Simulation summary

compound & space group & functional & result \\
\hline
rhombohedral calcium palladium antimonide (CaPd$_{2}$Sb) & R$\bar{3}$m, #166 & r²SCAN & Fermi-level density of states 0.44 per eV per atom \\
NpTi2O6 & C2/m & r2SCAN+U & magnetic moment per atom 0.33 Bohr magnetons per atom \\
monoclinic C$_{7}$H$_{2}$NBr$_{3}$ & P2$_{1}$/m, #11 & HSE06 & calculated bandgap 3.97 eV \\
tetragonal dimagnesium silicide (Mg$_{2}$Si) & P4/nmm, #129 & r²SCAN & interband imaginary permittivity ε″ at 3 eV 28; interband imaginary permittivity ε″ at 5 eV 5.1 \\